WC predicts that a neutral Cu interstitial defect (Cu_{i}) in tetragonal HfZrTi2O8 (space group I-4) (24-atom cell, μ_i = μ_i(pure element)) (remark: doubtful: it includes the strain energy of another functional's geometry) has a formation energy of 4.3 eV.
PBE gives the (101) surface of SrCo2As2 (space group I4/mmm) (3.8 Å film) a surface energy of 0.9 J/m².
r2SCAN+D3(BJ) gives an ultrathin sheet of tetragonal PbF4 (space group I4/mmm) (N = 3 layers) an electron effective mass of 0.76 electron masses.
WC gives Ni substituting for Ti in tetragonal SrTiO3 (space group I4/mcm) (1 in 8) a substitution energy of 8.3 eV.
PET-OMat-S (machine-learned potential) predicts that N at the C position (N_{C}) (next to 4 Mo) in trigonal MoSiC2 (space group P3m1) (on 1 of 16 sublattice sites) has a substitution energy of -1.4 eV.
PBE predicts that N substituting for O in ZrO2 (space group P42/nmc) (12.5% N) has a lattice constant c of 5.233 Å, a mean distance from the doped site to its 2 nearest neighbours of 2.161 Å and a change in volume per atom of 1.728 %.
LDA predicts that an ultrathin sheet of monoclinic ordered GaSe0.75S0.25 (space group Cm) (N = 2 layers) (remark: doubtful) has an ionization energy of 5.5 eV.
HSE06 gives Al5PAs3Sb (space group Imm2) a computed smallest direct gap of 1.800 eV.